Simulation summary

## rhodium aluminide (Pm-3m), S trapped at a vacancy of Al, S with 8 Rh and 5 Al neighbors
PBEsol on rescaled r²SCAN geometries results
remark: not checked against measurements; the small cell strains the interstitial, raising its energy
vacancy trapping energy of interstitial sulfur neglecting zero-point energy (positive when trapping is favorable): 3.76 eV
trapping energy of interstitial sulfur at the vacancy (positive if trapping is favourable, including r2SCAN zero-point energy): 3.80 eV